{"formula": "Ti4Al2CN", "sg": "P-3m1", "case": "(10-10) face, 5.3 Å film", "xc": "PBEsol", "work function [eV]": 3.9}
{"formula": "TiVGe4", "sg": "F222", "case": "(110) surface, 8.6 Å film", "xc": "PBE", "work function [eV]": 4.0}
{"formula": "rammelsbergite (NiAs2)", "sg": "Pnnm", "case": "(010) surface, 11.5 Å film", "xc": "PBEsol", "work function [eV]": 4.9}
{"formula": "V3Mn", "sg": "Cmmm", "case": "(010) face, 4.2 Å film", "xc": "PBE", "remark": "doubtful", "work function [eV]": 4.7}
{"formula": "HfTa2C3", "sg": "Immm", "case": "(010) face, 9.0 Å film", "xc": "r²SCAN", "work function [eV]": 3.3}
{"formula": "niobium ditelluride", "case": "Sb incorporated on the Nb sublattice in a sheet, 1 in 12", "xc": "PBE", "work function [eV]": 5.0}
{"formula": "TiSSe", "case": "ultrathin sheet", "xc": "LDA", "work function [eV]": 5.7}
{"formula": "Ni3Cu3Al2", "sg": "R-3m", "case": "(11-20) face, 4.1 Å film", "xc": "r²SCAN+rVV10", "work function [eV]": 4.8}
{"formula": "Li2MgAg4Zn", "sg": "R-3m", "case": "(10-10) face, 5.3 Å film", "xc": "PBE", "work function [eV]": 3.8}
{"formula": "ε-FeSi-type nickel monosilicide", "case": "(001) face, 9.0 Å film", "experiment": "NiSi (Pnma): work function 4.82 eV", "xc": "PBEsol", "work function [eV]": 4.7}
{"formula": "NbAs2", "sg": "C2/m", "case": "(100) surface, 16.4 Å film", "xc": "r²SCAN", "work function [eV]": 4.9}
{"formula": "WC-type NbN", "sg": "P-6m2", "case": "(11-20) surface, 8.8 Å film", "experiment": "NbN (phase not stated): work function 3.92 eV", "xc": "LDA", "work function [eV]": 4.3}
{"formula": "platinum diarsenide", "sg": "C2/m", "case": "(001) face, 11.0 Å film", "xc": "PBEsol", "work function [eV]": 4.7}
{"formula": "Si3C2Ge", "sg": "I-4m2", "case": "(100) face, 4.9 Å film", "xc": "PBEsol", "work function [eV]": 5.0}
{"formula": "W2Mo", "sg": "Fmmm", "case": "(010) face, 11.1 Å film", "xc": "PBE", "work function [eV]": 4.7}
{"formula": "nickel germanide", "case": "slab cut parallel to the (001) plane, about 12 Å thick, with Si for the outermost Ge", "xc": "PBEsol", "work function [eV]": 4.4}
{"formula": "B20 ruthenium monosilicide", "case": "(001) face, 4.7 Å film", "xc": "r²SCAN", "work function [eV]": 4.5}
{"formula": "PtPdSi2", "sg": "Pmc21", "case": "(010) face, 18.2 Å film", "xc": "PBE", "work function [eV]": 4.8}
{"formula": "LaNiBN", "sg": "P4/nmm", "case": "(001) face, 7.4 Å film", "xc": "vdW-DF2", "work function [eV]": 2.0}
{"formula": "ZrSiC2", "sg": "P3m1", "case": "(11-20) surface, 5.0 Å film", "xc": "LDA", "work function [eV]": 3.8}
{"formula": "chromium tantalate", "sg": "Cmmm", "case": "(100) face, 9.7 Å film", "xc": "PBEsol", "work function [eV]": 4.8}
{"formula": "Ag2In3", "case": "(0001) film, about 12 Å thick, with Sb for the outermost In", "xc": "LDA", "work function [eV]": 4.6}
{"formula": "alpha-tungsten", "case": "(111) face, 22.8 Å film", "experiment": "work function 4.6 eV ((111) face, clean substrate before CO adsorption)", "xc": "r²SCAN+rVV10", "work function [eV]": 4.3}
{"formula": "Pt2SSe3", "sg": "P2/m", "case": "ultrathin sheet, 2 layers", "xc": "r²SCAN+rVV10", "work function [eV]": 4.8}
{"formula": "TiMoC", "sg": "P3m1", "case": "(11-20) face, 7.5 Å film", "xc": "PBE", "work function [eV]": 3.5}
{"formula": "barium disilicide", "case": "slab cut parallel to the (11-20) plane, about 10 Å thick, with Ca for the outermost Ba", "xc": "PBEsol", "work function [eV]": 4.0}
{"formula": "MoIr3", "sg": "Pm-3m", "case": "(111) face, 4.4 Å film", "xc": "PBEsol", "work function [eV]": 5.3}
{"formula": "ThCu2", "sg": "P6/mmm", "case": "(11-20) face, 10.8 Å film", "xc": "r²SCAN", "work function [eV]": 3.7}
{"formula": "CuO", "sg": "P42/mmc", "case": "(101) surface, 10.1 Å film", "experiment": "CuO (C2/c): work function 5.34 eV (photoemission)", "xc": "r²SCAN+D3(BJ)", "work function [eV]": 5.5}
{"formula": "Zr2TaC3", "sg": "P-3m1", "case": "(10-10) surface, 5.6 Å film", "xc": "PBEsol", "work function [eV]": 3.6}
{"formula": "HfNiSi", "sg": "F-43m", "case": "(110) face, 10.1 Å film", "xc": "PBE", "work function [eV]": 4.0}
{"formula": "oP10-iron tetraboride", "case": "(010) face, 7.9 Å film", "xc": "LDA", "remark": "doubtful", "work function [eV]": 6.0}